Computed values

ωB97X-D3(BJ) predicts that gaseous CHFI2⁺ (doublet, rearranged, cation of: fluorodiiodomethane) has a Hirshfeld ρs(F) of 0.00 and a per-atom I Hirshfeld spin population of 0.49.